Calculated properties

| Crystal | Case | Theory | Remark | Result |
|---|---|---|---|---|
| (101)-oriented α-cristobalite SiO2 with surface fluorine at an areal density of 4.9 × 10¹⁴ cm⁻² | one impact of a neutral 50 eV Ar atom, incident along the normal, aimed at a point 0.1 Å from the highest Si atom, on a line that passes 0.72 Å from F 1.3 Å above the top and 0.10 Å from Si 0.1 Å below the top, slab at 0 K | r2SCAN molecular dynamics | one trajectory, not a mean | final KE of the retained atoms (t = 227 fs) 14.25 eV; increase in potential energy at the end of the 227 fs run 20.90 eV; total energy absorbed by the damping that represents the bulk at the final time of 227 fs 11.61 eV |
| TiN(111), with a full layer of NH in the places of the next N | one impact of a neutral 25 eV Ar atom, incident along the normal, on a line that passes 1.44 Å from H 1.0 Å above the top and 1.54 Å from H 1.0 Å above the top, slab at 0 K | r2SCAN molecular dynamics | one trajectory, not a mean | final KE of the retained atoms (t = 237 fs) 6.75 eV; increase in potential energy at the end of the 237 fs run 9.10 eV; total energy absorbed by the damping that represents the bulk at the final time of 237 fs 5.28 eV |
| pristine ruthenium (0001) surface | one impact of a neutral 35 eV Ar atom, incident along the normal, on a line that passes 0.77 Å from Ru at the top and 1.30 Å from Ru 2.0 Å below the top, slab at 0 K | r2SCAN molecular dynamics | one trajectory, not a mean | final KE of the retained atoms (t = 159 fs) 7.07 eV; increase in potential energy at the end of the 159 fs run 11.40 eV; total energy absorbed by the damping that represents the bulk at the final time of 159 fs 1.79 eV |